Computed values

AlB2-type TaB<sub>2</sub>, bromine substituting for boron, 1 in 16 by HSE06 → energy of substitution 9.2 eV